r2SCAN+rVV10 predicts that a surface Mo atom (bonded to H and 10 Mo, and to C of the adsorbate; level with the adsorbate-free surface's top heavy atom; one of 2 alike) beside the adsorbed product of the step NMe2* → MeN=CH2* + H* (earlier: NMe2 is adsorbed alone) on clean Mo(110) (at a coverage of 0.89/nm²) (remark: the product may have lower forms) has a bond length Mo-H of 2.04 Å, a shortest bond length Mo-Mo of 2.65 Å, a longest bond length Mo-Mo of 3.20 Å and a bond length Mo-C (to the adsorbate) of 2.30 Å.